DFT results

## BaPaZnP3 in P21/m
r²SCAN+SOC results
valence-band spin splitting: 0.00 meV
k-linear spin-splitting coefficient of the valence band: 0.00 eV Å
conduction band spin-splitting energy: 0.00 meV
SOC-induced spin-splitting parameter α (conduction band): 0.00 eV Å

## Ni4RuPt3 in C2/m
r²SCAN results
E_f: -0.04 eV atom⁻¹

## TiCoAs in No. 62
r²SCAN results
remark: metallic, and in good metals electrons carry most of the heat
K/μ: 1.88
longitudinal acoustic velocity: 6.62 km/s
transverse wave speed cT: 3.69 km/s
average speed of sound: 4.11 km/s
Debye temperature θD: 517 K
minimum phonon thermal conductivity: 1.4 W/m-K

## C₁₂H₁₂Cu₂O₄S₄ in No. 14
r²SCAN+rVV10 results
3d orbital population per Cu atom (occupied states): 9.7
centre of gravity of the occupied Cu 3d states with respect to the top of the valence band: -1.03 eV
1s orbital population per H atom (occupied states): 0.6
centre of gravity of the occupied H 1s states with respect to the top of the valence band: -6.26 eV
2p orbital population per C atom (occupied states): 2.6
centre of gravity of the occupied C 2p states with respect to the top of the valence band: -6.23 eV

## Sr₆IrN in No. 12
r²SCAN+rVV10 results
bulk modulus B0: 21 GPa

## Y8CAs3Te3 in R-3m
r²SCAN+rVV10 results
reflectance at 450 nm: 31 %
reflectance at 550 nm: 28 %
reflectance at 633 nm: 22 %
reflectance at 650 nm: 22 %

## Rb₃PaO₄ in No. 65
r²SCAN shifted to the HSE06 gap results
refractive index extrapolated to infinite wavelength: 1.78
optical dielectric constant: 3.18
real part of the complex refractive index at 589 nm: 1.81
long-wavelength Δn: 0.108
birefringence (λ = 589 nm): 0.116
reciprocal dispersive power: 35

## Tl4TiS4 in P21/c
HSE results
theoretical bandgap energy: 2.94 eV

## Ba2SrSbO6 in R-3
r²SCAN results
density of states at the Fermi energy: 0.58 per eV per atom

## V₅P₃N in No. 193
r²SCAN results
E_f: -0.93 eV atom⁻¹

## Li₂CaUTe₄ in No. 10
r²SCAN+rVV10 results
average Bader volume of Li: 4.3 Å^3
average Bader volume of Ca: 14.4 Å^3
average Bader volume of U: 22.8 Å^3
average Bader volume of Te: 46.7 Å^3

## HfTaN₂ in No. 57
r²SCAN results
wavelength at the reflectance minimum: 610 nm
dip reflectance: 29 %